Calculated properties

## pair of neutral K and Cr atoms in vacuum, lowest-energy electronic solution found, classical scattering integral over the repulsive part of the pair potential, energy as E<sub>CM</sub>
scalar-relativistic LDA results
remark: not checked against measurements
diffusion cross section at 100 eV: 3.20 Å²
diffusion cross section at 300 eV: 1.85 Å²
diffusion cross section at 1000 eV: 0.953 Å²
diffusion cross section at 3000 eV: 0.445 Å²

## an isolated pair of neutral Tc and W atoms, lowest electronic state found, classical scattering by the repulsive part of the potential, by centre-of-mass energy
scalar-relativistic PBE0 results
remark: not checked against measurements
diffusion cross section at 100 eV: 4.62 Å²
diffusion cross section at 300 eV: 3.18 Å²
diffusion cross section at 1000 eV: 1.92 Å²
diffusion cross section at 3000 eV: 1.08 Å²

## pair of neutral S and Xe atoms in vacuum, lowest-energy electronic solution found, classical scattering integral over the repulsive part of the pair potential, energy as E<sub>CM</sub>
scalar-relativistic r2SCAN results
remark: not checked against measurements
diffusion cross section at 100 eV: 4.74 Å²
diffusion cross section at 300 eV: 2.80 Å²
diffusion cross section at 1000 eV: 1.38 Å²
diffusion cross section at 3000 eV: 0.655 Å²

## pair of neutral Cu and Os atoms in vacuum, lowest-energy electronic solution found, classical scattering integral over the repulsive part of the pair potential, energy as E<sub>CM</sub>
scalar-relativistic CCSD(T) results
remark: not checked against measurements; less sure, as one determinant describes the pair poorly
diffusion cross section at 100 eV: 4.24 Å²